Computed values

According to DFT (r2SCAN), Co1 Ni1 Pt2 in Pmmm has a Co-projected spin moment magnitude from a calculation with spin-orbit coupling of 2.22 Bohr magnetons, a Ni-projected spin moment magnitude from a calculation with spin-orbit coupling of 0.93 Bohr magnetons, a Pt-projected spin moment magnitude from a calculation with spin-orbit coupling of 0.38 Bohr magnetons and a net spin magnetic moment including spin–orbit interaction of 3.69 μB per formula unit.
According to DFT (r2SCAN), Ca2 O6 Pu1 in Pnnm has a Pu-projected spin moment magnitude from a calculation with spin-orbit coupling of 0.37 Bohr magnetons.
At the r2SCAN+U+rVV10 level, Br1 I5 Mo1 Rb2 in Fmm2 shows a Mo-projected spin moment magnitude from a calculation with spin-orbit coupling of 2.17 Bohr magnetons.
According to r2SCAN+U+rVV10, Cl8 Cs1 Mn2 Sb1 in R32 has a Mn-projected spin moment magnitude from a calculation with spin-orbit coupling of 4.25 Bohr magnetons.
At the DFT (r2SCAN) level, Ir1 Mg1 O6 Sr1 in P312 shows an Ir-projected spin moment magnitude from a calculation with spin-orbit coupling of 0.31 Bohr magnetons and a net spin magnetic moment including spin–orbit interaction of 0.79 μB per formula unit.
At the r2SCAN+U level, Ca3 Mn2 O12 W2 in P1 shows a Mn-projected spin moment magnitude from a calculation with spin-orbit coupling of 3.28 Bohr magnetons.
At the r2SCAN+U level, pyrochlore Hg2Co2SF6 shows a Co-projected spin moment magnitude from a calculation with spin-orbit coupling of 2.66 Bohr magnetons.
According to r2SCAN+U+rVV10, Mn3InI8 in R-3m has a Mn-projected spin moment magnitude from a calculation with spin-orbit coupling of 4.63 Bohr magnetons and a net spin magnetic moment including spin–orbit interaction of 14.76 μB per formula unit.
According to DFT (r2SCAN), N4 Pu2 U1 in Pbam has a U-projected spin moment magnitude from a calculation with spin-orbit coupling of 0.44 Bohr magnetons, a Pu-projected spin moment magnitude from a calculation with spin-orbit coupling of 3.91 Bohr magnetons and a net spin magnetic moment including spin–orbit interaction of 9.61 μB per formula unit.
At the r2SCAN+U+rVV10 level, Br6 K1 O2 W2 in Immm shows a W-projected spin moment magnitude from a calculation with spin-orbit coupling of 0.66 Bohr magnetons and an O-projected spin moment magnitude from a calculation with spin-orbit coupling of 0.15 Bohr magnetons.
According to r2SCAN+U, Cl2 Cu1 O12 Te4 Zn4 in P-1 has a Cu-projected spin moment magnitude from a calculation with spin-orbit coupling of 0.70 Bohr magnetons and a net spin magnetic moment including spin–orbit interaction of 1.00 μB per formula unit.
According to r2SCAN+rVV10, Tl6MnNbS8 in P-43m has a Mn-projected spin moment magnitude from a calculation with spin-orbit coupling of 1.89 Bohr magnetons and a net spin magnetic moment including spin–orbit interaction of 1.99 μB per formula unit.
At the r2SCAN+U level, O6 Sc1 Ta1 V2 in R3 shows a V-projected spin moment magnitude from a calculation with spin-orbit coupling of 2.11 Bohr magnetons.
According to r2SCAN+U, O8 P2 Pu1 Sr1 in C2/m has a Pu-projected spin moment magnitude from a calculation with spin-orbit coupling of 3.40 Bohr magnetons and a net spin magnetic moment including spin–orbit interaction of 3.85 μB per formula unit.
According to DFT (r2SCAN), Cu1 F8 Hg2 in C2/m has a Cu-projected spin moment magnitude from a calculation with spin-orbit coupling of 0.85 Bohr magnetons.
According to r2SCAN+rVV10, Br4 Cs2 I2 Re1 in I4/mmm has a Re-projected spin moment magnitude from a calculation with spin-orbit coupling of 1.92 Bohr magnetons.
According to DFT (r2SCAN), Mn2 O4 Sr2 Te1 in Pnma has a Mn-projected spin moment magnitude from a calculation with spin-orbit coupling of 3.11 Bohr magnetons.
According to DFT (r2SCAN), ZnRuTeO6 in P42nm has a Ru-projected spin moment magnitude from a calculation with spin-orbit coupling of 1.13 Bohr magnetons.
According to r2SCAN+U, F5 Mo1 Pb1 in C2/c has a Mo-projected spin moment magnitude from a calculation with spin-orbit coupling of 1.71 Bohr magnetons.
According to DFT (r2SCAN), Bi2 Ti4 Zn1 in I4/mcm has a Ti-projected spin moment magnitude from a calculation with spin-orbit coupling of 0.92 Bohr magnetons and a net spin magnetic moment including spin–orbit interaction of 4.89 μB per formula unit.
At the r2SCAN+rVV10 level, Cu1 Mn1 Sb2 Se5 in Cmc2_1 shows a Mn-projected spin moment magnitude from a calculation with spin-orbit coupling of 4.01 Bohr magnetons and a net spin magnetic moment including spin–orbit interaction of 4.03 μB per formula unit.
According to r2SCAN+U, F11 Pa1 Pu2 in Ibam has a Pu-projected spin moment magnitude from a calculation with spin-orbit coupling of 4.12 Bohr magnetons and a net spin magnetic moment including spin–orbit interaction of 9.61 μB per formula unit.
According to r2SCAN+rVV10, Ac1 Ce1 K2 Se4 in P2/m has a Ce-projected spin moment magnitude from a calculation with spin-orbit coupling of 1.01 Bohr magnetons.
At the r2SCAN+rVV10 level, Ce3 Pa1 Rb4 S8 in R-3m shows a Ce-projected spin moment magnitude from a calculation with spin-orbit coupling of 1.05 Bohr magnetons, a Pa-projected spin moment magnitude from a calculation with spin-orbit coupling of 1.03 Bohr magnetons and a net spin magnetic moment including spin–orbit interaction of 4.81 μB per formula unit.